Simulation summary

Rb2Sn2O3 [Pnma] by r²SCAN+rVV10 → shear modulus 10 GPa, Young's modulus 25 GPa
rocksalt zirconium mononitride by phonons alone in r²SCAN, at 300 K → mean free path of electrons at 300 K in r2SCAN 4.8 nm